Simulation summary

ThSe2Cl2 [C2/m]
functional: r2SCAN+D3(BJ)
average interlayer distance d: 6.385 angstrom

InSbSe [Pm]
functional: HSE06+D3
average interlayer distance d: 7.329 angstrom

PbMn2Br6 [#12]
functional: r2SCAN+D3(BJ)
average interlayer distance d: 6.338 angstrom

Mo2ReSe6 [#8]
functional: r2SCAN+D3(BJ)
average interlayer distance d: 6.443 angstrom

WMoS3Se [#12]
functional: r2SCAN+D3(BJ)
average interlayer distance d: 6.300 angstrom

Zr4S5SeTe2 [#6]
functional: r2SCAN+D3(BJ)
average interlayer distance d: 6.304 angstrom

ordered GeSe0.5Te0.5 [#11]
functional: rev-vdW-DF2
average interlayer distance d: 11.75 angstrom

Hf3TiS4Se4 [#8]
functional: HSE06+D3
average interlayer distance d: 6.185 angstrom

Ta2W2MoS10 [#8]
functional: r2SCAN+D3(BJ)
average interlayer distance d: 6.101 angstrom

HfTiS2Se2 [P2/m]
functional: r2SCAN+D3(BJ)
average interlayer distance d: 5.972 angstrom

VPtSSe3 [#8]
functional: rVV10
average interlayer distance d: 5.813 angstrom

InSb5Se4Te5 [#8]
functional: r2SCAN+D3(BJ)
average interlayer distance d: 10.18 angstrom

Sn2PtS6 [#12]
functional: HSE06+D3
average interlayer distance d: 5.872 angstrom

Nb2Mo3Se10 [#8]
functional: r2SCAN+D3(BJ)
average interlayer distance d: 6.398 angstrom

TaPtSe2Te2 [Pm]
functional: r2SCAN+D3(BJ)
average interlayer distance d: 6.439 angstrom

MnSnSe4 [#12]
functional: r2SCAN+rVV10
average interlayer distance d: 5.941 angstrom

TaMo2Se6 [#8]
functional: r2SCAN+D3(BJ)
average interlayer distance d: 6.373 angstrom

ordered WS1.5Te0.5 [#10]
functional: HSE06+D3
average interlayer distance d: 6.578 angstrom

AsP [C2/m]
functional: rVV10
average interlayer distance d: 3.905 angstrom

ordered MgBr0.5I1.5 [#6]
functional: HSE06+D3
average interlayer distance d: 6.979 angstrom

Bi2Sb4S3Te6 [#8]
functional: HSE06+D3
average interlayer distance d: 10.19 angstrom

InSiS3 [#12]
functional: r2SCAN+D3(BJ)
average interlayer distance d: 10.36 angstrom

silver chromium thiophosphate [#13]
functional: r2SCAN+rVV10
remark: not the ground state
average interlayer distance d: 6.516 angstrom

HgIrCl6 [#5]
functional: r2SCAN+D3(BJ)
average interlayer distance d: 5.532 angstrom